[DFT (r2SCAN)] NaPbBiTe3 in #8: mass per unit volume = 6.72 g/cm^3, signed distance to the hull of all other phases (positive above) = 16 meV atom⁻¹, cohesive energy per atom = 2.75 eV atom⁻¹